DFT results

compound & symmetry & method & calculated E_gap [eV] \\
\hline
ordered Rb0.5Cs0.5ZnAs & P-3m1, #164 & DD-PBE0+SOC & 0.7 \\